At the r2SCAN with HSE06 band edges level, a Dy substitutional on Cd in BeCdSi<sub>2</sub>P<sub>4</sub> (space group I-4) shows an E<sub>ZPL</sub> (hole capture, initial charge 0) of 1.82 eV, a relaxation energy for hole capture in charge state 0 of 0.19 eV, an average phonon energy for hole capture in charge state 0 of 23 meV, a classical barrier ΔE<sub>b</sub> for non-radiative hole capture in the 0 charge state of 3.52 eV, a peak photon energy emitted if hole capture by the 0 charge state is radiative of 1.63 eV and an emission linewidth at 300 K for hole capture by the 0 charge state of 0.24 eV. According to r2SCAN+rVV10 with HSE06 band edges, a Pb substitutional on Bi in Ca<sub>2</sub>Bi<sub>2</sub>Se<sub>5</sub> (space group P-3m1) (in the growth that favours it most) (remark: further charges may be stable) has a formation energy in the -1 charge state with the Fermi level at the valence band maximum of 0.79 eV. At the r2SCAN with HSE06 band edges level, Y vacancy in YPS4 (space group I41/acd) (site 8a at 0 0.25 0.38) (remark: further charges may be stable) shows an emission FWHM at 300 K for electron capture in charge state -2 of 0.39 eV. At the r2SCAN+rVV10 level, a (100)-oriented surface of SrCaZnSb<sub>2</sub> (space group Cmc2<sub>1</sub>) (SrCaZnSb<sub>2</sub>-terminated, with SrCaZnSb<sub>2</sub> beneath) shows an isotropic surface stress f (tensile positive) of 0.2 N/m. At the r2SCAN with HSE06 band edges level, an interstitial Fe atom in rhombohedral aluminium fluoride shows an unpaired electron number in the q = +3 state of 5, an unpaired electron number in the q = +2 state of 4, an unpaired electron number in the q = +1 state of 3 and an unpaired electron number in the q = -1 state of 3. At the HSE06 level, a (10-14)-oriented surface of CaGa<sub>2</sub>As<sub>2</sub>O<sub>7</sub> (space group R32) (O-terminated, with Ga, O and O beneath, from the bulk band edges) shows an electron affinity (EA) of 1.55 eV. According to HSE06, the La vacancy in La<sub>6</sub>MoO<sub>12</sub> (space group R-3) has a (3+/2+) level relative to the valence band maximum of 0.90 eV, a (3+/2+) level's depth below the conduction band minimum of 2.83 eV, a (0/3−) level relative to the valence band maximum of 1.62 eV and a (0/3−) level's depth below the conduction band minimum of 2.11 eV. According to r2SCAN+rVV10, arsenic dissolved at low concentration in rhombohedral antimony (remark: it replaces Sb) has a solution energy referenced to the solute's elemental chemical potential of 0.10 eV, a ΔH<sub>soln</sub> (at solute saturation) of 0.13 eV and a volume difference relative to the pure host of -9.3 Å³ per solute atom. According to HSE06, a (10-10)-oriented surface of Sr<sub>2</sub>CaBi<sub>2</sub> (space group P-3m1) (terminated by half a plane of Ca, with SrBi beneath, from the bulk band edges) has an electron affinity (EA) of 2.25 eV. At the r2SCAN level, In vacancy in InGaZnO4 (space group P2/m) (an ordered alloy) (remark: the host may rearrange around v_In(0)) shows a metastable (0/−) level relative to the valence band maximum of 0.08 eV. According to r2SCAN+rVV10 with HSE06 band edges, a Tm substitutional on Cu in copper(I) tetrabromoaluminate (CuAlBr<sub>4</sub>) (space group P-42c) has an emission FWHM at 300 K for electron capture in charge state +1 of 0.61 eV. At the r2SCAN level, a (10-11)-oriented surface of Y<sub>8</sub>CoIn<sub>3</sub> (space group P6<sub>3</sub>mc) (Co-terminated, with YIn beneath) shows an electron work function of 3.47 eV. At the HSE06 level, a S substitutional on O in α-quartz germania (space group P3<sub>1</sub>21) (remark: the host may rearrange around S_O(+2); shallow levels aren't counted) shows an upper limit of the stable charge-state range of 2 e. At the HSE06 level, a P–Sn defect pair (P<sub>In</sub>–Sn<sub>In</sub>) in indium(III) phosphide (InP) shows a (3+/2+) level relative to the valence band maximum of 0.54 eV, a (3+/2+) level's depth below the conduction band minimum of 0.81 eV, a (2+/+) level relative to the valence band maximum of 0.67 eV and a (2+/+) level's depth below the conduction band minimum of 0.68 eV. At the HSE06 level, a (0001)-oriented surface of RbTbSe<sub>2</sub> (space group R-3m) (terminated by half a plane of Rb, with Se beneath, from the bulk band edges) (remark: The ionisation energy lies outside the usual range, so it may be wrong; 4f levels left out) shows an E<sub>vac</sub> − E<sub>VBM</sub> of 2.06 eV. According to r2SCAN with HSE06 band edges, a Nb substitutional on Si in MgSiAsP (space group I2<sub>1</sub>2<sub>1</sub>2<sub>1</sub>) has a zero-phonon line (ZPL) for electron capture at q = +1 of 1.02 eV, an E<sub>rel</sub> (e⁻ capture at q = +1) of 0.13 eV, a mean phonon energy E<sub>ph</sub> for capture of an electron by the +1 charge state of 35 meV, a S (Huang–Rhys, lower bound) for e⁻ capture at q = +1 of 3.7, a classical energy barrier to non-radiative electron capture by the defect in charge state +1 of 1.47 eV and a peak emission energy E<sub>em</sub> for electron capture at charge +1 (if radiative) of 0.88 eV. According to DD-RSH-CAM, an In substitutional on Zr in polar orthorhombic zirconium dioxide (remark: further charges may be stable) has a (+/−) level relative to the valence band maximum of 1.58 eV and a (+/−) level's depth below the conduction band minimum of 4.87 eV. At the HSE06 level, Hg on Ag's site in Ag2HgSiS4 (space group I-42m) shows a (+/0) level relative to the valence band maximum of 1.51 eV and a (+/0) level's depth below the conduction band minimum of 0.02 eV. According to r2SCAN, a (10-11)-oriented surface of In<sub>6</sub>WO<sub>12</sub> (space group R-3) (InO<sub>2</sub>-terminated, with In beneath) has a γ<sub>surf</sub> of 1.23 J m-2. According to r2SCAN+rVV10 with HSE06 band edges, a Cl substitutional on S in boron disulfide (BS<sub>2</sub>) (space group P2<sub>1</sub>/c) (site 4e at 0.24 0.03 0.27, in the growth that favours it most) has a formation energy with the Fermi level at midgap of 1.91 eV. At the r2SCAN with HSE06 band edges level, Rb vacancy in RbPt2S3 (space group R-3m) (remark: further charges may be stable) shows an unpaired electron number in the q = 0 state of 1 and an unpaired electron number in the q = -1 state of 0.00. At the r2SCAN+U level, the (10-10) surface of Na14Mn2O9 (space group P-3) (ending in Na2O over Na2O and Na2O, from the bulk band edges) shows an electron affinity (EA) of 1.35 eV. At the r2SCAN with HSE06 band edges level, Ho on Ca's site in Sr5CaAl2O8F2 (space group Fmm2) (in the growth that favours it most) (remark: further charges may be stable) shows a formation energy in the +1 charge state with the Fermi level at the valence band maximum of -3.32 eV, a formation energy in the 0 charge state with the Fermi level at the valence band maximum of 1.72 eV and a formation energy in the -1 charge state with the Fermi level at the valence band maximum of 8.12 eV. At the r2SCAN level, a (100)-oriented surface of SrLaO<sub>2</sub>(O<sub>2</sub>) (space group Cm) (O-terminated, with O, O and La beneath and, on the other side, O-terminated, with Sr beneath) shows a mean surface excess energy per unit area of 0.77 J m-2 and an average tensile surface stress (τ<sub>11</sub> + τ<sub>22</sub>)/2 of 0.1 N/m. According to r2SCAN with HSE06 band edges, a Li substitutional on Sr in Sr<sub>2</sub>InTaO<sub>6</sub> (space group I4/m) (in the growth that favours it most) (remark: The perfect crystal gains by a distortion that a defect or a carrier set off in another calculation, so it is probably unstable at 0 K, and these numbers are for the undistorted form) has a formation energy with the Fermi level at midgap of 0.36 eV. At the r2SCAN with HSE06 band edges level, an Al substitutional on Mg in SrLaMgTaO<sub>6</sub> (space group Pc) (in the growth that favours it most) (remark: further charges may be stable) shows a formation energy in the +1 charge state with the Fermi level at the valence band maximum of -3.71 eV and a formation energy in the 0 charge state with the Fermi level at the valence band maximum of 1.25 eV. According to HSE06, Si on Ga's site in CuGa3As2Se2 (space group P-4m2) (site 1d at 0 0 0.5) has a (+/0) level relative to the valence band maximum of 0.97 eV and a (+/0) level's depth below the conduction band minimum of 0.00 eV. According to r2SCAN, the neutral Ni vacancy in L21 Ni<sub>2</sub>VGa (Ni-rich) has a defect formation enthalpy ΔH<sub>f</sub> of 0.68 eV. At the HSE06 level, the O vacancy in orthorhombic perovskite BTO (site 4e at 0.5 0.24 0.27) (remark: further charges may be stable; By its imaginary polar vibration the perfect crystal would distort at 0 K, and these numbers are for the undistorted form) shows an emission linewidth at 300 K for hole capture by the +1 charge state of 0.68 eV. According to HSE06, a (101)-oriented surface of KNa<sub>2</sub>BN<sub>2</sub> (space group I4/mmm) (terminated by half a plane of K, with Na beneath, from the bulk band edges) has an E<sub>vac</sub> − E<sub>VBM</sub> of 2.45 eV. At the r2SCAN+rVV10 level, a (001)-oriented surface of Mg<sub>2</sub>AuGaSe<sub>4</sub> (space group I-42m) (terminated by half a plane of Mg, with 2 Se beneath) shows an energy of occupied surface states above the valence band maximum of 0.18 eV and an isotropic surface stress f (tensile positive) of 0.2 N/m. At the r2SCAN with HSE06 band edges level, the Rb vacancy in RbBS<sub>3</sub> (space group P2<sub>1</sub>/c) (in the growth that favours it most) (remark: further charges may be stable) shows a formation energy in the 0 charge state with the Fermi level at the valence band maximum of 0.70 eV and a formation energy in the -1 charge state with the Fermi level at the valence band maximum of 1.59 eV.